Simulation summary

Compound	Symmetry	Functional	Remark	Highest optical phonon frequency at Γ [cm⁻¹]
rock-salt LaSe	Fm-3m, #225	LDA	without LO-TO splitting	191
Ge2SnTiO6	R3m, #160	PBE	without LO-TO splitting	746